First-principles data

When V1 W1 (space group Pm3̄m) is calculated with OFR2, the atomic volume is 14.3 Å³/atom. We ran WC on Ge1 Ru1 (space group Pm3̄m) and found that its atomic volume is 13.8 Å³/atom.